First-principles data

GdIr2 in Fd-3m, no. 227 / r2SCAN meta-GGA / bulk modulus B0 209 GPa
BaSnO2 in P2_1/c, no. 14 / r2SCAN meta-GGA / bulk modulus B0 52 GPa
Cs4MgF6 in R-3c, no. 167 / r2SCAN+rVV10 / bulk modulus B0 30 GPa
MgMo2O4 in I-4m2, no. 119 / r2SCAN meta-GGA / bulk modulus B0 160 GPa
Cu4TeSe3 in Pmn2_1, no. 31 / r2SCAN+rVV10 / bulk modulus B0 74 GPa
BaHf4N6 in C2/m / r2SCAN meta-GGA / bulk modulus B0 149 GPa
Na4CuTeO6 in P2/c / r2SCAN meta-GGA / bulk modulus B0 76 GPa
Cs4ZnO3 in P21/c / r2SCAN meta-GGA / bulk modulus B0 24 GPa
CaMgTe2O8 in P2/c, no. 13 / r2SCAN+rVV10 / bulk modulus B0 107 GPa
Pd7TlGe2 in C2/m, no. 12 / r2SCAN meta-GGA / bulk modulus B0 143 GPa
Hf5Si3N in P6_3/mcm, no. 193 / r2SCAN meta-GGA / bulk modulus B0 173 GPa
TaFe2B2 in Cmmm, no. 65 / r2SCAN+rVV10 / bulk modulus B0 235 GPa
Ca4Ir3O10 in P2_1/c, no. 14 / r2SCAN meta-GGA / bulk modulus B0 109 GPa
Hf5ZrOs4 in P4/mmm, no. 123 / r2SCAN meta-GGA / bulk modulus B0 179 GPa
K3Au3Sb2 in R-3m / r2SCAN meta-GGA / bulk modulus B0 22 GPa
CsMgBr3 in P6_3/mmc, no. 194 / r2SCAN+rVV10 / bulk modulus B0 18 GPa
Fe2Zn in P-3m1 / r2SCAN meta-GGA / bulk modulus B0 145 GPa
Cu4Si in I4/m, no. 87 / r2SCAN meta-GGA / bulk modulus B0 165 GPa
GaNbO4 in Cmmm, no. 65 / r2SCAN meta-GGA / bulk modulus B0 212 GPa
U4Ir7Ge6 in Im-3m / r2SCAN meta-GGA / bulk modulus B0 175 GPa
Tm3Al4 in Cmcm / r2SCAN meta-GGA / bulk modulus B0 76 GPa
Mg3WO6 in P2_1/c, no. 14 / r2SCAN meta-GGA / bulk modulus B0 155 GPa
MoNiP in P-62m, no. 189 / r2SCAN meta-GGA / bulk modulus B0 257 GPa
BaSiO3 in C2/c, no. 15 / r2SCAN meta-GGA / bulk modulus B0 69 GPa